According to LAK on r²SCAN geometries, an O atom (bonded to 1 In and 2 Ga at 1.85 to 2.10 Å) (the lower in coupling of 2 such) in amorphous ternary oxide containing indium and gallium in a mole ratio of 1 to 2 (defect-free, quenched sample 7) (remark: such values missed their lab check; a learned potential made the glass) has a nuclear quadrupole coupling constant C_Q of ¹⁷O of 4.89 MHz.
At the LAK on r²SCAN geometries level, an O atom (bonded to 2 Ga and 2 Zn; 3.15 Å from the defect) at an O vacancy (charge +2; the missing O was bonded to 2 Ga and 1 Zn; nearest metals Zn at 2.2 Å, Ga at 2.9 Å, Ga at 3.4 Å, Ga at 3.4 Å and Zn at 3.4 Å) in amorphous ternary oxide containing gallium and zinc in a mole ratio of 2 to 1 (remark: such values missed their lab check; a learned potential made the glass; includes a lasting rearrangement of the glass) shows a nuclear quadrupole coupling constant C_Q of ¹⁷O of 2.69 MHz.
According to r²SCAN with semicore states, an O atom (bonded to 4 Zn at 1.94 to 2.30 Å) in amorphous Ga-Zn oxide (Ga:Zn = 1:5) (defect-free, quenched sample 3) (remark: such values missed their lab check; a learned potential made the glass) has a nuclear quadrupole coupling constant C_Q of ¹⁷O of 1.95 MHz.
According to r²SCAN with semicore states, an O atom (bonded to 3 In and 1 Zn at 1.96 to 2.24 Å) in amorphous mixed oxide of indium, gallium and zinc in the atomic proportions 1:2:1 (defect-free, quenched sample 5) (remark: such values missed their lab check; a learned potential made the glass) has a nuclear quadrupole coupling constant C_Q of ¹⁷O of -2.05 MHz.
At the HSE06 on r²SCAN geometries level, an O atom (bonded to 2 In, 1 Ga and 1 Zn; 2.46 Å from the defect) at interstitial H (charge +1; as a hydroxyl; nearest metals Zn at 2.4 Å, In at 2.7 Å, In at 2.8 Å, Zn at 2.9 Å and Ga at 3.2 Å) in amorphous mixed oxide of indium, gallium and zinc in the atomic proportions 1:4:1 (remark: such values missed their lab check; a learned potential made the glass) shows a nuclear quadrupole coupling constant C_Q of ¹⁷O of -2.84 MHz.
At the LAK on r²SCAN geometries level, an O atom (bonded to 1 In and 2 Ga at 1.87 to 2.16 Å) in amorphous In-Ga oxide (In:Ga = 2:1) (defect-free, quenched sample 6) (remark: such values missed their lab check; a learned potential made the glass) shows a nuclear quadrupole coupling constant C_Q of ¹⁷O of 4.14 MHz.
According to HSE06 on r²SCAN geometries, an O atom (bonded to 3 Ga; 3.74 Å from the defect) at an O vacancy (charge 0; the missing O was bonded to 3 Ga; nearest metals Ga at 1.6 Å, Ga at 1.8 Å, Ga at 2.1 Å, Ga at 3.1 Å and Ga at 3.3 Å) in amorphous form of Ga2O3 (remark: such values missed their lab check; a learned potential made the glass) has a nuclear quadrupole coupling constant C_Q of ¹⁷O of 6.11 MHz.
At the r²SCAN with semicore states level, an O atom (bonded to 2 In and 2 Zn at 1.96 to 2.18 Å) in amorphous ternary oxide containing indium and zinc in a mole ratio of 1 to 2 (defect-free, quenched sample 6) (remark: such values missed their lab check; a learned potential made the glass) shows a nuclear quadrupole coupling constant C_Q of ¹⁷O of -1.36 MHz.
According to r²SCAN with semicore states, an O atom (bonded to 4 In at 2.05 to 2.30 Å) in amorphous In-Zn oxide (In:Zn = 5:1) (defect-free, quenched sample 3) (remark: such values missed their lab check; a learned potential made the glass) has a nuclear quadrupole coupling constant C_Q of ¹⁷O of 2.21 MHz.
At the LAK on r²SCAN geometries level, an O atom (bonded to 2 In and 2 Zn at 1.98 to 2.19 Å) in amorphous ternary oxide containing indium and zinc in a mole ratio of 1 to 1 (defect-free, quenched sample 6) (remark: such values missed their lab check; a learned potential made the glass) shows a nuclear quadrupole coupling constant C_Q of ¹⁷O of 2.58 MHz.
According to HSE06 on r²SCAN geometries, an O atom (bonded to 1 In, 1 Ga and 1 Zn; 3.11 Å from the defect) at an O vacancy holding two H (charge 0; as two H on metals; the missing O was bonded to 1 In, 2 Ga and 1 Zn; nearest metals Ga at 2.0 Å, Ga at 2.2 Å, In at 2.3 Å, Zn at 2.8 Å and Ga at 3.4 Å) in amorphous mixed oxide of indium, gallium and zinc in the atomic proportions 2:3:1 (remark: such values missed their lab check; a learned potential made the glass) has a nuclear quadrupole coupling constant C_Q of ¹⁷O of 4.66 MHz.
At the LAK on r²SCAN geometries level, an O atom (bonded to 1 In and 2 Ga; 3.27 Å from the defect) at an O vacancy with one H 2.8 Å away (charge -1; as H on metal; the missing O was bonded to 3 In and 1 Ga; the metals nearest to the vacant site are Ga at 1.4 Å, In at 2.0 Å, In at 2.5 Å, In at 3.6 Å and Ga at 3.9 Å) in amorphous mixed oxide of indium, gallium and zinc in the atomic proportions 3:1:1 (remark: such values missed their lab check; a learned potential made the glass; metals trap two of the electrons, and in HSE06 such forms are almost never as stable as charge +1) shows a nuclear quadrupole coupling constant C_Q of ¹⁷O of 5.71 MHz.
According to HSE06 on r²SCAN geometries, an O atom (bonded to 3 In; 3.26 Å from the defect) at interstitial H (charge +1; as a hydroxyl; nearest metals Ga at 2.3 Å, In at 2.6 Å, In at 2.8 Å, Ga at 3.1 Å and In at 3.2 Å) in amorphous mixed oxide of indium, gallium and zinc in the atomic proportions 2:1:1 (remark: such values missed their lab check; a learned potential made the glass; includes a lasting rearrangement of the glass) has a nuclear quadrupole coupling constant C_Q of ¹⁷O of 4.90 MHz.
According to HSE06 on r²SCAN geometries, an O atom (bonded to 1 Ga and 2 Zn; 3.81 Å from the defect) at an O vacancy with one H 3.9 Å away (charge -1; as H on metal; the missing O was bonded to 3 Ga; the metals nearest to the vacant site are Ga at 1.3 Å, Ga at 1.5 Å, Zn at 1.8 Å, Zn at 3.2 Å and Zn at 3.3 Å) in amorphous ternary oxide containing gallium and zinc in a mole ratio of 1 to 1 (remark: such values missed their lab check; a learned potential made the glass; metals trap two of the electrons) has a nuclear quadrupole coupling constant C_Q of ¹⁷O of 4.53 MHz.
At the LAK on r²SCAN geometries level, an O atom (bonded to 4 In; 1.64 Å from the defect) at an O vacancy (charge +2; the missing O was bonded to 4 In; nearest metals In at 2.0 Å, In at 2.2 Å, In at 2.3 Å, In at 2.3 Å and Ga at 3.4 Å) in amorphous mixed oxide of indium, gallium and zinc in the atomic proportions 10:1:1 (remark: such values missed their lab check; a learned potential made the glass) shows a nuclear quadrupole coupling constant C_Q of ¹⁷O of -2.41 MHz.
At the DFT-r2SCAN level, an O atom (bonded to 1 Ga and 3 Zn; 3.46 Å from the defect) (the lower in coupling of 2 such) at an O vacancy holding two H (charge +2; as one H on metal and a hydroxyl; the missing O was bonded to 2 Ga and 1 Zn; nearest metals Ga at 1.9 Å, Ga at 1.9 Å, Ga at 2.9 Å, Zn at 3.0 Å and Zn at 3.3 Å) in amorphous ternary oxide containing gallium and zinc in a mole ratio of 1 to 2 (remark: such values missed their lab check; a learned potential made the glass) shows a nuclear quadrupole coupling constant C_Q of ¹⁷O of -3.25 MHz and a quadrupole asymmetry parameter η of 0.51.